Simulation summary

We ran r²SCAN on Li6BeO4 (lithium beryllium oxide) [P42/nmc] and found that its magnetic moment per atom is 0.00 μB per atom.

We ran r²SCAN on the Ba4CaSb3O12(100) surface [Im-3m] and found that its surface energy per unit area is 0.74 J m⁻².

We ran Boltzmann equation in r²SCAN on Ca3CdO4 (calcium cadmium oxide) [Pm-3m] (temperature: 300) and found that its directionally averaged lattice contribution to the thermal conductivity at 300 K (DFT, r2SCAN) is 12.4 W/m·K, its lattice thermal conductivity along the least conductive direction at 300 K (BTE, r2SCAN) is 12.40 W/m·K, its max-to-min anisotropy ratio of the phonon thermal conductivity at 300 K from r²SCAN BTE calculations is 1.00, its mean relative phonon linewidth at 300 K (BTE, r2SCAN) is 2.60 % and its r2SCAN BTE coherent share of κ_lat at 300 K is 4.00 %.

We ran AMSET without the carriers' screening of phonons (r²SCAN's bands fitted to HSE06's, with spin-orbit coupling) on PbSnS2 (lead tin sulfide) [P21/c] (temperature: 600, bands: hse06, carriers: electrons, doping: 19) and found that its thermoelectric power from AMSET for 10¹⁹ electrons/cm³ at 600 K is -347 μV/K, its maximum n-type power factor at 600 K (AMSET) is 12.3 μW/(cm K²), its (S²σ)_max along the best-performing axis (n-type, T = 600 K, AMSET) is 25.1 μW/(cm K²), its ratio of the maximum n-type power factor along the best axis to the worst-axis power factor at the same carrier concentration (AMSET, 600 K) is 6.1 and its peak dimensionless figure of merit for electron carriers at 600 K with an assumed phonon thermal conductivity κph is 0.52.

When DyGa2Sn14 [F-43m] is calculated with r²SCAN, the ΔEf is -0.05 eV/atom.

When Sr18NiTi6Ge2O36 [Fmmm] is calculated with r²SCAN, the average volume per atom is 13.4 Å3/atom.

When AgSbTe [C2/c] is calculated with r²SCAN+rVV10, the average volume per atom is 28.2 Å3/atom.

When RbNaMgSb [P4/nmm] is calculated with r²SCAN, the theoretical density is 2.55 g/cm³, the E_compound − E_competing phases is 115 meV atom⁻¹, the cohesive energy (E_coh) is 1.97 eV/atom and the DOS(EF) is 0.24 per eV per atom.

When LaAlN2 (lanthanum aluminum nitride) [P3121] is calculated with HSE, the calculated direct gap Eg^dir is 3.96 eV, the calculated band gap including spin-orbit coupling is 3.63 eV, the theoretical density is 5.55 g/cm³ and the E_compound − E_competing phases is -7 meV atom⁻¹.

We ran r²SCAN+rVV10 on Li5MgPd3GeSb2 [Imm2] and found that its average volume per atom is 15.4 Å3/atom.

We ran r²SCAN on La2BiO2 (lanthanum bismuth oxide) [Cmcm] and found that its ΔEf is -2.94 eV/atom.

We ran r²SCAN+rVV10 on PdGeS [P213] (temperature: 300) and found that its κL along the highest-κ direction at 300 K (r2SCAN, BTE) is 19.95 W/m·K, its directionally averaged lattice thermal conductivity κl at 300 K for a monoisotopic composition (Peierls–Boltzmann equation, r2SCAN) is 21.14 W/m·K, its fractional four-phonon contribution to the inverse lifetime of heat-carrying phonons at 300 K from Boltzmann transport theory at the r2SCAN level is 3.0 %, its phonon mean free path at 50% cumulative lattice thermal conductivity at 300 K (BTE, r2SCAN) is 122.0 nm, its a-axis lattice thermal conductivity at 300 K (r2SCAN, phonon BTE) is 19.95 W/m·K and its κ_lat,b (300 K, BTE, r2SCAN) is 19.95 W/m·K.

We ran r²SCAN+rVV10 on PdTe2Cl6 [P-1] and found that its rigidity modulus is 7 GPa and its modulus of elasticity in tension is 19 GPa.

We ran Boltzmann equation in PET-MAD, on a structure that the potential relaxed and DFT didn't on Hf2ZrN4 (hafnium zirconium nitride) [C2/m] (temperature: 300) and found that its κC/(κP + κC) at 300 K (phonon BTE, ML potential) is 2.18 %, its relative contribution of four-phonon processes to the scattering of heat-carrying modes at 300 K, from the Boltzmann transport equation with a machine-learned potential is 4.8 %, its phonon MFP at 50% of cumulative κL at 300 K from the Boltzmann transport equation with an MLIP is 45.8 nm, its κL along a at 300 K (MLIP, BTE) is 10.38 W/m·K, its MLIP-based phonon thermal conductivity in the b direction at 300 K from Boltzmann transport theory is 15.85 W/m·K and its c-axis phonon thermal conductivity κph at T = 300 K (Boltzmann transport equation, MLFF) is 11.72 W/m·K.

When Sc2WOs3 intermetallic [P63/mmc] is calculated with DFT-LDA, the rigidity modulus is 60 GPa and the modulus of elasticity in tension is 167 GPa.

When SnO2 (rutile, P42/mnm) is measured, the formation enthalpy is -138.8 kcal/mol. When columbite-type tin dioxide is calculated with r²SCAN+rVV10, the ΔEf is -1.94 eV/atom.